HfTiZr₂O₈ [I4̄2m, No. 121], +1.5% (001) biaxial strain by DFT-PBEsol => V/N 11 Å3/atom
Pd₄AuAgSn₄ [Pm, No. 6] by DFT-r2SCAN => V/N 20 Å3/atom